Simulation summary

formula & functional & result \\
\hline
Sn impurity in strained Ge(001) under Cl (ε = −4%, Δμ_Cl = −0.2 eV) & VASP (PBE) & surface-clearing potential -0.655 eV; average surface stress τ$_{avg}$ 0.311 N/m; distance from a phase boundary 0.36 eV; energy change on segregation -0.289 eV \\
Sn in Si(001) at −3.8% strain under H at Δμ = 0 eV & our DFT code (LDA) & surface-clearing potential -1.01 eV; average surface stress τ$_{avg}$ 0.841 N/m; distance from a phase boundary 0.17 eV \\